First-principles data

monoclinic Pd2Ca2Sb (space group #15) by DFT-r2SCAN => quadrupole coupling size (Pd) 243 MHz, highest NQR line (Pd) 70.4 MHz, field gradient Vzz (Sb) 10.6 ×10²¹ V/m², field gradient's asymmetry (Sb) 0.25, quadrupole coupling size (Sb) 140 MHz, highest NQR line (Sb) 41.4 MHz
tetragonal SnBa2O2Se2 (space group #139) by r2SCAN shifted to the HSE06 gap => calculated onset above band gap 0.50 eV, onset of direct absorption at 10 per μm 3.25 eV, direct absorption at 589 nm 4.7 per μm, efficiency of an ideal solar cell 0.5 μm thick by direct absorption 24.3 %
orthorhombic RbCsAs2P (space group #69) by r2SCAN+rVV10 shifted to the HSE06 gap => refractive index at 589 nm (along a) 2.47, refractive index at 589 nm (along b) 2.08, refractive index at 589 nm (along c) 1.95
monoclinic Np3CrNa4N8 (space group #12) by DFT-r2SCAN => calculated band gap 0.00 eV
monoclinic SnGa4In5 (space group #8), 119Sn Mössbauer spectroscopy by DFT-r2SCAN => isomer shift against CaSnO3 or SnO2 (Sn) 2.57 mm/s, quadrupole splitting (Sn) 1.08 mm/s, field gradient Vzz (Sn) -11.6 ×10²¹ V/m², field gradient's asymmetry (Sn) 0.88
Y6BiSb2Se3 (space group C2/m) by r2SCAN+rVV10 => calculated band gap 0.00 eV
monoclinic Fe3MnP4 (space group #6) by DFT-r2SCAN => nearest neighbours (Fe–P) 2.21 Å, nearest neighbours (Mn–P) 2.25 Å
Hf2TiPtN (space group P4/mmm) by DFT-r2SCAN => states at the Fermi level 0.42 per eV per atom
Ag4Au5In (space group P4/mmm) by DFT-HSE06 => calculated band gap 0.00 eV
monoclinic Cr3ScO9 (space group #9) by r2SCAN+U => net magnetic moment 0.00 μB/atom
Ti4AuC2 (space group Cmcm) by DFT-r2SCAN => formation energy -0.75 eV/atom
trigonal TiZr3C2Sb2 (space group #156) by DFT-r2SCAN => electrons per atom (filled shells, Zr 4d) 3.0, electrons per atom (filled shells, Ti 3d) 2.8, band centre from the Fermi level (filled shells, Ti 3d) -2.31 eV, electrons per atom (filled shells, C 2p) 3.3, band centre from the Fermi level (filled shells, C 2p) -3.35 eV, electrons per atom (filled shells, Sb 5s) 1.6
cubic CdNa6F8 (space group #225) by DFT-r2SCAN => electron density of states mass 0.62 m_e, effective density of conduction states at 300 K 1.2e+19 per cm³, distance to the next conduction band 4.14 eV, hole mass 7.4 m_e, hole density of states mass 20 m_e, effective density of valence states at 300 K 2.2e+21 per cm³
trigonal Cr2Tl3NaO8 (space group #164) by DFT-r2SCAN => electron mass (in the ab plane) 1.7 m_e, electron mass (along c) 2.9 m_e
orthorhombic Pt5Pd2V (space group #55) by DFT-r2SCAN => magnetisation 0.071 T, spin polarisation at Fermi level 27 %
Li3Ra2TaN4 (space group C2/c) by DFT-HSE06 => calculated band gap 3.14 eV
orthorhombic Au5AgMg6 (space group #65) by DFT-r2SCAN => mean Bader charge (Mg) 1.61 e, mean Bader charge (Ag) -1.01 e, mean Bader charge (Au) -1.73 e
tetragonal Zn6Au2Ca (space group #123) by DFT-r2SCAN => plasma frequency 7.11 eV, rms Fermi velocity 10.8 ×10⁵ m/s, resistivity times mean free path 11.1 ×10⁻¹⁶ Ω m², lowest plasma frequency 6.09 eV, highest plasma frequency 7.57 eV, resistivity times mean free path along best axis 9.79 ×10⁻¹⁶ Ω m²
RbGaAl2Br8 (space group R-3) by r2SCAN+rVV10 => field gradient Vzz (Rb) -1.20 ×10²¹ V/m², field gradient's asymmetry (Rb) 0.00, quadrupole coupling size (Rb) 3.86 MHz, highest NQR line (Rb) 1.93 MHz, field gradient Vzz (Ga) -0.161 ×10²¹ V/m², field gradient's asymmetry (Ga) 0.00
tetragonal In2Co3Mg (space group #123) by DFT-r2SCAN => electrons per atom (filled shells, Co 3d) 7.9, band centre from the Fermi level (filled shells, Co 3d) -1.90 eV, electrons per atom (filled shells, In 5s) 1.1, band centre from the Fermi level (filled shells, In 5s) -6.49 eV, electrons per atom (filled shells, In 5p) 2.6, band centre from the Fermi level (filled shells, In 5p) -3.77 eV
Na3EuTi2Nb2O12 (space group P1) by DFT-r2SCAN => mean Bader basin volume (Na) 8.0 Å³, mean Bader basin volume (Eu) 14.3 Å³, mean Bader basin volume (Ti) 6.9 Å³, mean Bader basin volume (Nb) 9.0 Å³, mean Bader basin volume (O) 13.4 Å³
K6Na3GaSb4 (space group P63/mmc) by DFT-HSE06 => calculated band gap 1.38 eV
monoclinic Pt5Ni (space group #12) by DFT-r2SCAN => plasma frequency 5.80 eV, rms Fermi velocity 4.18 ×10⁵ m/s, resistivity times mean free path 7.37 ×10⁻¹⁶ Ω m², lowest plasma frequency 5.11 eV, highest plasma frequency 6.19 eV, resistivity times mean free path along best axis 6.71 ×10⁻¹⁶ Ω m²
orthorhombic PtCo3Sc4 (space group #47) by DFT-r2SCAN => states at the Fermi level 0.34 per eV per atom